Computed values

rhombohedral ordered Sn0.125Si0.375Ge0.5 (R3m, No. 160); mBEEF; calculated smallest direct gap: 0.290 eV
monoclinic In3P2Sb (Cm, No. 8); DFT-HSE06; volume: 28.6 Å³/atom
tetragonal CdSiN2 (I-42d, No. 122), at a pressure of 15 GPa; BEEF-vdW; volume: 11.3 Å³/atom
tetragonal CdGa2O4 (P-42m, No. 111); DFT-r2SCAN; lowest optical phonon at the zone centre (negative if imaginary): 86.84 cm⁻¹; mean electronic relative permittivity: 3.572; long-wavelength refractive index (mean over directions): 1.890
Mg2CuGa3 (Pmm2); r2SCAN+rVV10; energy of formation: -0.13 eV/atom
Pt4Pd4MgCd (C2/m); LAK; density of states within about 0.4 eV of the Fermi level: 0.898 states/eV per atom
tetragonal W2RuPt (I4/mmm, No. 139); vdW-DF3-opt1; density of states within about 0.2 eV of the Fermi level: 0.466 states/eV per atom; mean Fermi velocity: 6.832 10⁵ m/s
hexagonal Cr3N (P-6m2, No. 187); DFT-r2SCAN (remark: doubtful); density of states within about 0.2 eV of the Fermi level: 0.813 states/eV per atom; mean Fermi velocity: 2.306 10⁵ m/s; spin polarisation near the Fermi level: 37.05 %; largest spin moment on one atom: 2.528 μB
SrMg2As2 (I4/mmm); DFT-r2SCAN; mean electron mass: 0.27 m_e
monoclinic ordered LaAlSe1.5S0.5 (Pm, No. 6); HISS; calculated band gap: 1.84 eV
HgZn2CdSSe3 (Cm); SevenNet-0 (machine-learned potential); shear modulus (Hill average): 15.55 GPa; Young's modulus (Hill average): 42.24 GPa; highest zone-centre vibration of the computed cell: 243.7 cm⁻¹; energy of mixing from HgZn3SSe3 and HgCd3SSe3 in the Cm structure: 5.909 meV/atom; Poisson's ratio (Hill average): 0.358; longitudinal speed of sound in a polycrystal: 3.513 km/s
tetragonal Ta3Mo (P4/nmm, No. 129); DFT-r2SCAN; volume: 17.3 Å³/atom
trigonal Sc2N (P-3m1, No. 164), with the lattice vectors of Sc2O; DFT-PBEsol (remark: without LO-TO splitting); top optical phonon: 475 cm-1
trigonal MgLaNi2P2 (P-3m1, No. 164); DFT-r2SCAN; energy of formation: -0.96 eV/atom
tetragonal ordered BaZr0.5Ti0.5N2 (I-4, No. 82), with the lattice vectors of Ba2HfZrN4; DFT-r2SCAN; static permittivity: 24.4
hexagonal TaCu3 (P6_3/mmc, No. 194); PET-OMat-S (machine-learned potential); elastic constant C44: 62.66 GPa; Poisson's ratio (Hill average): 0.405
BeCd2STe2 (P63mc); PET-OMat-S+D3(BJ) (machine-learned potential); energy of formation: -0.43 eV/atom
triclinic AgCdVSO3 (P1, No. 1), with the lattice vectors of AgZnVSO3; DFT-r2SCAN; lowest optical phonon at the zone centre (negative if imaginary): 48.74 cm⁻¹
MgScIrRh (F-43m); DFT-r2SCAN; density: 9.672 g/cm³; mean distance to the nearest neighbour: 2.729 Å; lattice constant a: 6.302 Å; mean distance from the Sc site to its 8 nearest neighbours: 2.729 Å
rhombohedral SrPtAl2 (R-3m, No. 166); PET-OMat-S (machine-learned potential); shear modulus (Hill average): 31.51 GPa; Young's modulus (Hill average): 80.23 GPa; elastic constant C11: 159.9 GPa; elastic constant C12: 46.11 GPa; elastic constant C13: 21.94 GPa; elastic constant C33: 74.95 GPa
rhombohedral Ba2ScBiO6 (R-3, No. 148), (0001)-plane biaxial strain: +1%; DFT-PBEsol; strain normal to the (0001) plane: -0.679 %
wurtzite ZnS, +4.5% shear, axes [0001] and [11-20]; DFT-r2SCAN; energy relative to the unstrained cell: 3.651 meV/atom; shear stress: 1.349 GPa
TiHg2Cu3 (P-3m1); DFT-r2SCAN; density: 11.59 g/cm³; mean distance to the nearest neighbour: 2.670 Å; lattice constant a: 4.404 Å; lattice constant c: 5.459 Å; mean distance from the Ti site to its 14 nearest neighbours: 2.867 Å
tetragonal Ba2PoTe (P4/mmm, No. 123); r2SCAN+D4; static permittivity: 12.0